Simulation summary

| compound | system | method | remark | result |
|---|---|---|---|---|
| an O vacancy near the interface of Al2O3 on Si(001) | 4.3 Å into the amorphous Al2O3 from interface 1, the upper (001) face of Si against Al2O3, at a site bonded to 3 Al | hybrid DFT (HSE06) | one site in one model; a metastable level; includes a wider rearrangement of the stack; an unsure charge correction; this method missed its lab check | ε(+1/0) − E_VBM, Si 0.90 eV; E_CBM(Si) − ε(+1/0) 0.23 eV; +1/0 CTL referenced to the VBM of amorphous Al2O3 3.43 eV; E_CBM(a-Al2O3) − ε(+1/0) 2.00 eV |
| SiO2 on Si(001) (model 4) | Si dangling bond (backed by three Si, a centre of the Pb family) near the interface, 1.3 Å into the Si from interface 1 | hybrid DFT (HSE06) | one site in one model; one charge is only metastable; this method failed its lab check | ε(+1/0) − E_VBM, Si -0.16 eV; E_CBM(Si) − ε(+1/0) 1.28 eV; +1/0 CTL referenced to the VBM of amorphous SiO2 3.25 eV; E_CBM(a-SiO2) − ε(+1/0) 4.23 eV |
| O vacancy with added NH near the interface of Si4O5N2 on Si(001) | 0.3 Å into the amorphous Si4O5N2 from interface 1 | hybrid DFT (HSE06) | one site in one model; a metastable level; the passivant doesn't stay bonded at the defect; its rebonding leaves an atom further out short of a bond; this method missed its lab check | ε(-1/-2) − E_VBM, Si 1.06 eV |
| nitrogen vacancy near the interface of silicon (111) with Si3N4 | 3.6 Å into the amorphous Si3N4 from interface 2, at a site bonded to 3 Si | hybrid DFT (HSE06) | one site in one model; one charge is only metastable; the glass itself may hold the carrier; includes a wider rearrangement of the stack; the carrier is trapped on other atoms nearby; its rebonding leaves an atom further out short of a bond; not converged with the cell's size; this method missed its lab check | ε(+2/+1) − E_VBM, Si -0.34 eV; E_CBM(Si) − ε(+2/+1) 1.47 eV; +2/+1 CTL referenced to the VBM of amorphous Si3N4 0.99 eV; E_CBM(a-Si3N4) − ε(+2/+1) 3.45 eV; ε(+1/0) − E_VBM, Si 1.42 eV; E_CBM(Si) − ε(+1/0) -0.30 eV |
| interstitial H near the Si(001)/HfO2 interface | 7.9 Å into the Si from interface 2, the lower (001) face of Si against HfO2, bonded to 2 Si at charge +1, bonded to 1 Si at charge -1 | HISS | one site in one model; a metastable level in HSE06; the same calculation in HSE06 missed its lab check | ε(0/-1) − E_VBM, Si 1.02 eV |
| O vacancy near the interface of HfO2/SiO2 on the Si(110) substrate | 0.6 Å into the amorphous SiO2 from interface 2, the first interface of SiO2 with HfO2, at a site bonded to 2 Hf + 1 Si | DFT (r2SCAN) | one site in one model; a metastable level in HSE06; not converged with the cell's size; the same calculation in HSE06 missed its lab check | ε(+1/0) − E_VBM, Si 0.27 eV |
| a Si dangling bond (backed by two Si and one O) near the interface of Al2O3/SiO2 on Si(001) | 0.6 Å into the Si from interface 1, the upper (001) face of Si against SiO2 | TASK | one site in one model; one charge is only metastable; the same calculation in HSE06 failed its lab check | ε(+1/0) − E_VBM, Si -0.15 eV |
| oxygen vacancy near the interface of silicon (001) with Si2N2O | 2.3 Å into the amorphous Si2N2O from interface 2, at a site bonded to 2 Si | TASK | one site in one model; one charge is only metastable; includes a wider rearrangement of the stack; the same calculation in HSE06 missed its lab check | ε(+2/+1) − E_VBM, Si -0.19 eV; ε(+2/0) − E_VBM, Si -0.83 eV; ε(+1/0) − E_VBM, Si -1.47 eV |
| interstitial H near the interfaces of Hf0.5Zr0.5O2 on an interfacial SiO2 layer on Si(001) | 4.8 Å into the amorphous Hf0.5Zr0.5O2 from interface 2, the first interface of SiO2 with Hf0.5Zr0.5O2, bonded to 1 O at charge +1, bonded to 1 Hf + 2 Zr at charge -1 | TASK | one site in one model; one charge is only metastable; the H stays a proton, with its electrons on the stack's own atoms; the same calculation in HSE06 missed its lab check | ε(+1/0) − E_VBM, Si 1.06 eV; ε(0/-1) − E_VBM, Si -1.30 eV |